Calculated properties

a Σ5(310) grain boundary in Mo with C in hole 1 and S for its roomy atom and S for its tight atom, in a 2-fold cell | r2SCAN | excess volume Vex: 1.30 Å | RA: 1.432 fΩ m²
reaction in which AlI inserts into the bond between H3CH2Si and OH | ωB97M-V (PySCF) | ΔE‡_ins: 53.96 kJ/mol
oxygen on a monolayer of Pd on Pt(111), after 1000 L of O2 at 250 K | the mean of r2SCAN and BEEF-vdW (remark: a saddle wasn't confirmed) | incremental adsorption energy per atom for the last O atoms: -1.26 eV | adsorption energy averaged over all adsorbed O atoms: -1.26 eV
reaction in which BF inserts into the bond between H3CH2Si and NH2 | CCSD(T) at the basis limit | ΔE‡_ins: 24.42 kJ/mol | reaction energy ΔE: -245.20 kJ/mol
phosphorus impurity occupying germanium site 2 in plane 3, surrounded by 3 Ge and 1 Si, at an amorphous Ni0.50(Si,Ge)0.50 contact on Si0.5Ge0.5 (sample 3) | a tunnelling model on HSE06+SOC | log₁₀[ρc/(Ω cm²)]: -9.13
substitutional In on Ge site 2, coordinated by 2 Ti, 2 Ge and 2 Si, in atomic layer 1 of the Si0.5Ge0.5/amorphous Ti0.50(Si,Ge)0.50 interface (sample 4) | a tunnelling model on HSE06+SOC | log₁₀[ρc/(Ω cm²)]: -8.93
Σ9(114) boundary in copper with sulfur substituting for the host atom at the large-volume site | r2SCAN (VASP, on a learned potential's structure, cutoff ev: 450, mesh ang: 45) | segregation energy normalized by the number of defects: -0.18 eV | grain boundary energy: 0.63 J m-2
Ge jump along the O-Si⁴⁺-O unit around site 8 (Si-O-Si bond angles of 127° and 136°) in model D of the Si(110)-SiO2 interface at a strain of -3.0% | HSE06 (VASP, on a learned potential's structure, spin orbit: False) | formation energy referenced to the atom in crystalline Si: 4.35 eV
Sb dopant occupying Si site 4 in plane 2 of an amorphous Ti0.50Si0.50 contact to Si (1 Ti and 4 Si nearest neighbors, sample 15) | r2SCAN | volume expansion caused by the dopant: 9.77 Å3 | E_res after dopant removal: 0.0014 eV | magnitude of the residual volume change after removing the dopant: 0.084 Å3
(134) Σ13 coincidence-site-lattice boundary of rhodium with an interstitial fluorine atom in hole 2 | r2SCAN | segregation energy normalized by the number of defects: -2.46 eV | grain boundary energy: 0.54 J m-2 | excess volume Vex: 0.555 Å | RA: 0.437 fΩ m²
oxygen chemisorbed on a one-atom-thick rhodium overlayer on gold on the (111) face of silver | PET-MAD (a learned potential) | O adsorption energy at 1/4 ML coverage: -4.08 eV | differential Ead of O (θ from 1/4 to 1/2 ML): -3.40 eV | differential O adsorption energy from 1/2 to 1 ML: -2.51 eV | perpendicular O vibrational frequency at 1/4 ML: 403 1/cm
Mo Σ11(113) GB + 2 vacancies (open site and tight site) | LDA (SIESTA, on a learned potential's structure, single-ζ, mesh ang: 28, reach ang: 10, transmission mesh ang: 130) | RA: 0.775 fΩ m²